Simulation summary

| compound | system | method | remark | passivation reaction energy (negative if exothermic) exchanging atoms with grey As and Si (Fermi level at mid-gap of Si) [eV] |
|---|---|---|---|---|
| Si4O5N2 on Si(001) | Si dangling bond (backed by three Si, a model of the Pb1 centre) with As in place of the Si near the interface, 1.1 Å into the Si from interface 2 | HSE06 | one site in one model; not checked against measurements | -1.40 |